Calculated properties

PbPS<sub>3</sub>, sheet, +2% in-plane biaxial strain by PBE => electron affinity χ 4.27 eV
AsSbSTe<sub>2</sub>, sheet by PBE => electron affinity χ 4.15 eV
Hf2SnS3Se3, sheet, +3% biaxial strain in its plane by PBEsol => electron affinity χ 5.67 eV
Sb2SeTe2, sheet, +2.4% biaxial strain in its plane by r2SCAN+D3(BJ) (remark: doubtful) => electron affinity χ 4.36 eV
In<sub>2</sub>SeS, sheet by r2SCAN (remark: doubtful) => electron affinity χ 4.42 eV
MoSSe, sheet, uniaxial strain of +1.5% in the sheet plane, transverse to the shortest primitive vector, no Poisson relaxation by HSE06@PBE (remark: doubtful) => electron affinity χ 3.96 eV
W<sub>2</sub>SSe<sub>3</sub>, sheet by SCAN (remark: doubtful) => electron affinity χ 3.61 eV
GaSBr, sheet, fixed CrSBr cell by HSE06 => electron affinity χ 4.39 eV
H2CdO2, sheet, +2% biaxial strain in its plane by PBEsol => electron affinity χ 2.19 eV
Zr<sub>2</sub>PtS<sub>3</sub>Se<sub>3</sub>, sheet by PBE => electron affinity χ 4.88 eV
ZrPI, sheet, +1% in-plane biaxial strain by LDA (remark: doubtful) => electron affinity χ 4.95 eV
GeSSe, sheet, +3% biaxial strain in its plane by HSE06 (remark: doubtful) => electron affinity χ 5.81 eV
Sc<sub>2</sub>Se<sub>2</sub>Te, sheet by PBE (remark: doubtful) => electron affinity χ 4.79 eV
SnPbSSe, sheet, -0.75% in-plane biaxial strain by PW91 (remark: doubtful) => electron affinity χ 3.33 eV
Hf2Ti2S4TeSe3, sheet, +0.75% uniaxial strain along a shortest lattice vector by revPBE (remark: doubtful) => electron affinity χ 5.25 eV
PtS<sub>2</sub>, sheet by PBE => electron affinity χ 4.56 eV
PtSe<sub>2</sub>, sheet by r2SCAN => electron affinity χ 4.39 eV
HfZrS<sub>4</sub>, sheet by PBE => electron affinity χ 5.23 eV
In<sub>3</sub>Se<sub>2</sub>S, sheet by rSCAN (remark: doubtful) => electron affinity χ 4.44 eV
GeGaSbTe<sub>4</sub>, sheet, +3.6% in-plane biaxial strain by PBE (remark: doubtful) => electron affinity χ 5.05 eV
In<sub>2</sub>Ga<sub>2</sub>SSe<sub>3</sub>, sheet by HSE06@PBE (remark: doubtful) => electron affinity χ 3.87 eV
LiBiCl<sub>4</sub>, sheet by HSE06@PBE => electron affinity χ 4.39 eV
GaS, sheet by r2SCAN => electron affinity χ 3.72 eV
SnSSe, sheet, uniaxial Δa/a<sub>0</sub> = -1.2%, with a the shortest lattice vector by optB88-vdW (remark: doubtful) => electron affinity χ 5.99 eV